## WRh2Zn in Fm-3m
DFT-r2SCAN results
formation energy per atom: -0.11 eV per atom